r2SCAN meta-GGA predicts that Mg3ZrAu2 (Pmc21, orthorhombic) has a states at Fermi level with spin-orbit coupling of 0.50 per eV per atom. r²SCAN+rVV10 gives HgBiSb (C2/m) a states at Fermi level with spin-orbit coupling of 0.29 per eV per atom. r²SCAN+rVV10 predicts that HTeSe2 (C2/m, monoclinic) has a states at Fermi level with spin-orbit coupling of 0.20 per eV per atom. r2SCAN meta-GGA gives Ba3Pa2PuN6 (C2/m, monoclinic) a states at Fermi level with spin-orbit coupling of 0.36 per eV per atom.